Computed values

Bi2NiO6 (space group P42/mnm) by r2SCAN+U => mass per unit volume 8.38 g cm⁻³, signed distance to the hull of all other phases (positive above) 13 meV per atom
Na3Ca3AlAs4 (space group P63mc) by r²SCAN => mass per unit volume 3.12 g cm⁻³, signed distance to the hull of all other phases (positive above) -31 meV per atom, cohesive energy of the solid 3.28 eV/atom
tetragonal CdP2 by r²SCAN => mass per unit volume 4.13 g cm⁻³, signed distance to the hull of all other phases (positive above) -46 meV per atom, cohesive energy of the solid 2.82 eV/atom; vs lab value: CdP2 (α, Pna21): density 4.18 g/cm³ (single crystal, X-ray)
ordered HgTe0.2Se0.8 (space group P3m1, No. 156) by r2SCAN+rVV10 => mass per unit volume 7.97 g cm⁻³, signed distance to the hull of all other phases (positive above) 34 meV per atom, cohesive energy of the solid 1.90 eV/atom, DOS at E_F 0.03 per eV per atom
BaN10Si7 (space group Pc, No. 7) by r²SCAN => mass per unit volume 3.69 g cm⁻³, signed distance to the hull of all other phases (positive above) -23 meV per atom, cohesive energy of the solid 5.93 eV/atom
Al5Mn4 (space group C2/m, No. 12) by r²SCAN => mass per unit volume 4.67 g cm⁻³, signed distance to the hull of all other phases (positive above) 21 meV per atom, cohesive energy of the solid 3.72 eV/atom, DOS at E_F 0.41 per eV per atom
HfMg (space group P4/nmm, No. 129) by optB86b-vdW => mass per unit volume 7.59 g cm⁻³, signed distance to the hull of all other phases (positive above) 5 meV per atom, DOS at E_F 0.51 per eV per atom
Ba3Bi2O6 (space group I4/mmm, No. 139) by r²SCAN => mass per unit volume 7.23 g cm⁻³, signed distance to the hull of all other phases (positive above) 42 meV per atom, cohesive energy of the solid 4.70 eV/atom
Be3N2 (space group P6_3/mmc, No. 194) by r²SCAN => mass per unit volume 2.70 g cm⁻³, signed distance to the hull of all other phases (positive above) 31 meV per atom, cohesive energy of the solid 5.38 eV/atom; vs lab value: density 2.71 g/cm³ (β, hexagonal, theoretical density)
Se3Y4Zn (space group I4/mmm, No. 139) by r²SCAN => mass per unit volume 5.63 g cm⁻³, signed distance to the hull of all other phases (positive above) 13 meV per atom, cohesive energy of the solid 4.83 eV/atom, DOS at E_F 0.34 per eV per atom
GeSi2Ti5 (space group I4/mcm, No. 140) by r²SCAN => mass per unit volume 4.91 g cm⁻³, signed distance to the hull of all other phases (positive above) 31 meV per atom, cohesive energy of the solid 5.33 eV/atom, DOS at E_F 0.67 per eV per atom
Hf3Pt3Sb4 (space group I-43d, No. 220) by r²SCAN => mass per unit volume 12.85 g cm⁻³, signed distance to the hull of all other phases (positive above) 100 meV per atom, cohesive energy of the solid 5.42 eV/atom
NiSeO4 (space group Cmcm) by r2SCAN+U => mass per unit volume 4.77 g cm⁻³, signed distance to the hull of all other phases (positive above) -79 meV per atom; vs lab value: density 4.808 g/cm³ (NiSO4 type, 298 K, X-ray density, X-ray powder diffraction)
AlGaMgS4 (space group I-4, No. 82) by r²SCAN => mass per unit volume 2.67 g cm⁻³, signed distance to the hull of all other phases (positive above) 8 meV per atom, cohesive energy of the solid 4.09 eV/atom
Ag2CdGeTe4 (space group I-4, No. 82) by r²SCAN => mass per unit volume 5.86 g cm⁻³, signed distance to the hull of all other phases (positive above) -6 meV per atom, cohesive energy of the solid 2.68 eV/atom
Fe2Mn3 (space group R-3m, No. 166) by r²SCAN => mass per unit volume 6.80 g cm⁻³, signed distance to the hull of all other phases (positive above) 157 meV per atom, cohesive energy of the solid 3.65 eV/atom, DOS at E_F 0.74 per eV per atom
InLa3Ru (space group Pm-3m, No. 221) by r²SCAN => mass per unit volume 6.46 g cm⁻³, signed distance to the hull of all other phases (positive above) 81 meV per atom, cohesive energy of the solid 4.52 eV/atom, DOS at E_F 0.88 per eV per atom
Cr2HgSSe3 (space group Imm2, No. 44) by r²SCAN => mass per unit volume 6.23 g cm⁻³, signed distance to the hull of all other phases (positive above) 9 meV per atom, cohesive energy of the solid 3.30 eV/atom
Ag2CdSe4Si (space group I-42m, No. 121) by r2SCAN+rVV10 => mass per unit volume 5.52 g cm⁻³, signed distance to the hull of all other phases (positive above) 30 meV per atom, cohesive energy of the solid 3.32 eV/atom
zinc-blende CoN by r²SCAN => mass per unit volume 6.37 g cm⁻³, signed distance to the hull of all other phases (positive above) 167 meV per atom, DOS at E_F 0.49 per eV per atom
O3VY (space group Pnma, No. 62) by r2SCAN+rVV10 => mass per unit volume 5.60 g cm⁻³, signed distance to the hull of all other phases (positive above) -53 meV per atom, cohesive energy of the solid 6.93 eV/atom
BaSi6N8 (space group Imm2) by r2SCAN+rVV10 => mass per unit volume 3.88 g cm⁻³, signed distance to the hull of all other phases (positive above) -16 meV per atom, cohesive energy of the solid 6.01 eV/atom
AuBa2In3 (space group Cm, No. 8) by r²SCAN => mass per unit volume 7.26 g cm⁻³, signed distance to the hull of all other phases (positive above) 40 meV per atom, cohesive energy of the solid 3.10 eV/atom, DOS at E_F 0.64 per eV per atom
TiAl2 (space group Cmmm) by r²SCAN => mass per unit volume 3.59 g cm⁻³, signed distance to the hull of all other phases (positive above) -17 meV per atom, cohesive energy of the solid 4.42 eV/atom, DOS at E_F 0.36 per eV per atom; vs lab value: TiAl2 (I41/amd): density 3.512 g/cm³ (X-ray density)